Simulation summary

Cs2BiF6 (P-3m1) by DFT-r2SCAN -> energy of formation -2.64 eV/atom
Sc2SeTe (No. 160) by PET-OMat-S (machine-learned potential) -> lowest optical phonon at the zone centre (negative if imaginary) 115.1 cm⁻¹
TiRuRhSn (F-43m) by PET-MAD-S 1.6 (machine-learned potential) (remark: doubtful: the cell is unstable against strain in DFT) -> bulk modulus 184 GPa
trigonal barium silicide (No. 164), biaxial ε∥ = -1.5%, (0001) plane by DFT-r2SCAN -> strain normal to the (0001) plane 1.047 %